formula & system & functional & remark & result \\
\hline
tetragonal polymorph of HfO$_2$ (P42/nmc) with cerium replacing 6.25% of the host cations & in-plane cell vectors of the polar phase's (111) plane scaled by -3% biaxial strain, own orientation of lowest energy, one special quasi-random Hf$_{30}$Ce$_2$O$_{64}$ cell & r2SCAN+rVV10 & the tetragonal cell is distorted, and is tetragonal only on average & Q$_{Bader}$(Ce), mean 2.41 e; Q$_{Bader}$(Hf), mean 2.72 e; Q$_{Bader}$(O), mean -1.35 e \\
ZrO$_2$:Ce in the polar orthorhombic phase at 6.25% cation substitution, the dopants filling adjacent (010) cation planes in turn & supercell of Zr$_{30}$Ce$_2$O$_{64}$, σ$_{ij}$ = 0 for all components & r2SCAN+rVV10 & - & Q$_{Bader}$(Ce), mean 2.42 e; Q$_{Bader}$(Zr), mean 2.69 e; Q$_{Bader}$(O), mean -1.34 e \\